First-principles data

SrIn8 (I4/mmm), (100) surface, slab thickness = 4.9 Å
functional: r2SCAN
mean distance to the nearest neighbour: 3.005 Å
distance between the film's outermost nuclei: 3.370 Å
shortest distance between two atoms: 2.913 Å

TaSiP (P4/nmm), (100) surface, slab thickness = 5.1 Å
functional: r2SCAN
mean distance to the nearest neighbour: 2.505 Å
distance between the film's outermost nuclei: 3.538 Å
shortest distance between two atoms: 2.463 Å

Au3Ag (I4/mmm), (100) surface, slab thickness = 4.1 Å
functional: r2SCAN
mean distance to the nearest neighbour: 2.837 Å
distance between the film's outermost nuclei: 2.290 Å
shortest distance between two atoms: 2.826 Å

Co2Ag (P-3m1), (10-10) surface, 6.8 Å film
functional: r2SCAN
mean distance to the nearest neighbour: 2.465 Å
distance between the film's outermost nuclei: 5.734 Å
shortest distance between two atoms: 2.359 Å

YbNi4P2 (P42/mnm), (001) surface, 5.3 Å film
functional: r2SCAN
mean distance to the nearest neighbour: 2.290 Å
distance between the film's outermost nuclei: 3.939 Å
shortest distance between two atoms: 2.192 Å

Ta3Nb3Pt2 (R32), (10-10) surface, 4.2 Å film
functional: r2SCAN
mean distance to the nearest neighbour: 2.632 Å
distance between the film's outermost nuclei: 2.963 Å
shortest distance between two atoms: 2.571 Å

InGa3N2As2 (P3m1), (11-20) surface, slab thickness = 5.4 Å
functional: PBEsol
mean distance to the nearest neighbour: 2.129 Å
distance between the film's outermost nuclei: 4.864 Å
shortest distance between two atoms: 1.851 Å

hexagonal CsVCl3 (P63/mmc), (11-20) surface, 14.4 Å film
functional: HSE06
remark: not the ground state
mean distance to the nearest neighbour: 2.692 Å
distance between the film's outermost nuclei: 14.12 Å
shortest distance between two atoms: 2.456 Å